Simulation summary

Al3Sc (space group Pm-3m), randomly distributed Rh_Al substitutional defects, c = 12.0/100 per lattice site, or 16% relative to Al sites only by DFT-PBEsol -> smallest nearest-neighbour separation between rhodium atoms 2.86 angstrom, d_min(Rh–Sc) 2.65 angstrom, d_min(Rh–Al) 2.58 angstrom, smallest nearest-neighbour separation between scandium atoms 3.68 angstrom, d_min(Sc–Al) 2.74 angstrom, smallest nearest-neighbour separation between aluminum atoms 2.68 angstrom